When the band of the O-H stretch of OH bonded to Hf (the lower in wavenumber of 2 such; one mode per cell) at the reacting site after the step Hf-O-H* + SiMe3(NMe2) → Hf-O-SiMe3* + HNMe2 (earlier: HfCl4 binds at O-H and loses Cl as HCl, then H2O replaces the grafted group's Cl with OH, releasing HCl (three times)) on α-cristobalite SiO2(101) surface with 4.9 single silanol groups per nm² (computational cell 1.6 nm² in area) is calculated with GGA-PBEsol (remark: not checked against measurements; another conformer than in r2SCAN+rVV10; a dipole slope is far from the other methods'; the product may have lower forms; rough, from few k-points), the infrared band strength per cell, summed over the two in-plane axes is 37 km/mol.